Calculated properties

* NbTaN2 (Pmm2): PET-MAD-S 1.6 (machine-learned potential) energy measured from that of the P-6m2 ordering with an unlike-pair fraction of 25% -2.126 meV atom⁻¹